Q: What does r²SCAN give for Ba2Si5N8 in Pmn21 (gap: HSE06, wavelength: 589, thickness: 500)?
A: The calculated E_P at the smallest direct gap is 0.03 eV.

Q: What does r²SCAN give for Ca4MgO5 in I4 (gap: HSE06, wavelength: 589, thickness: 500)?
A: The calculated E_P at the smallest direct gap is 0.16 eV.

Task: estimate the r²SCAN result for tetragonal silver indium disulfide (gap: HSE06, wavelength: 589, thickness: 500).
Answer: calculated E_P at the smallest direct gap 1.73 eV

Task: estimate the r²SCAN+rVV10 result for LiMgGaF₆ in P4₂nm, no. 102 (gap: HSE06, wavelength: 589, thickness: 500).
Answer: calculated E_P at the smallest direct gap 0.00 eV

Task: estimate the r²SCAN result for LiInSi₂O₆ in C2/c, no. 15 (gap: HSE06, wavelength: 589, thickness: 500).
Answer: calculated E_P at the smallest direct gap 1.03 eV

Task: estimate the r²SCAN result for Sr3Nb2O8 in R-3m (gap: G0W0, wavelength: 589, thickness: 500).
Answer: calculated E_P at the smallest direct gap 0.00 eV

Q: What does r²SCAN+U give for YMoO₃ in Pnma, no. 62 (gap: HSE06, wavelength: 589, thickness: 500)?
A: The calculated E_P at the smallest direct gap is 0.16 eV.

Task: estimate the r²SCAN result for ZrP₂O₇ (zirconium(IV) pyrophosphate) in Pnnm, no. 58 (gap: HSE06, wavelength: 589, thickness: 500).
Answer: calculated E_P at the smallest direct gap 0.00 eV

Task: estimate the r²SCAN+U result for YCr(BO₃)₂ in R3̄, no. 148 (gap: HSE06, wavelength: 589, thickness: 500).
Answer: calculated E_P at the smallest direct gap 0.00 eV

Task: estimate the r²SCAN result for wolframite-type scandium orthoniobate in P2/c, no. 13 (gap: G0W0, wavelength: 589, thickness: 500).
Answer: calculated E_P at the smallest direct gap 0.00 eV

Task: estimate the r²SCAN result for Zn₄Se₃S in P4̄3m, no. 215 (gap: G0W0, wavelength: 589, thickness: 500).
Answer: calculated E_P at the smallest direct gap 11.94 eV

Q: What does r²SCAN give for MgBeSe₂ in I4̄2d, no. 122 (gap: HSE06, wavelength: 589, thickness: 500)?
A: The calculated E_P at the smallest direct gap is 0.00 eV.